DFT results

Within r2SCAN+rVV10//rev-vdW-DF2, acetylacetonate release MoO2(acac)* → MoO2* + acac* on molybdenum (110) (acac: acetylacetonate) (remark: the same calculation in rev-vdW-DF2 missed its lab check; the barrier may be too low, as DFT didn't follow the whole path; an earlier saddle may be higher) is found to have a forward activation barrier from the adsorbed reactant of 0.93 eV.

the reaction Ru(C2H5)Cp(CO)2* → Ru(CH3CH)Cp(CO)2* + H* on Ru(0001) precovered with 7.5 H per nm² (1.59 nm² cell) was studied in r2SCAN+rVV10//rev-vdW-DF2 (remark: the same calculation in rev-vdW-DF2 missed its lab check on clean surfaces' barriers), where its forward activation barrier from the adsorbed reactant equals 0.24 eV, its energy of the activated complex relative to the reactant in the gas phase equals -2.84 eV and its ΔETS relative to the clean surface (gas-phase reference for both) equals 0.22 eV.

Within r2SCAN+rVV10//rev-vdW-DF2, the elementary step CH3CH2O* + * → CH3CHO* + H* on Ir(111) (remark: the same calculation in rev-vdW-DF2 missed its lab check) is found to have a forward activation barrier from the adsorbed reactant of 0.19 eV.

Within RPBE//rev-vdW-DF2, the dissociation step *(CH3)2NNH2 → *N(CH3)2 + *NH2 on the (111) facet of Rh is found to have a forward activation barrier from the adsorbed reactant of 0.33 eV and an energy of the activated complex relative to the reactant in the gas phase of -0.03 eV.

Within rev-vdW-DF2, CHC* decomposition to C2* + H* on the Si termination of C49-TiSi2(021) in the a < c < b cell setting (remark: this method missed its lab check) is found to have a forward activation barrier from the adsorbed reactant of 1.25 eV.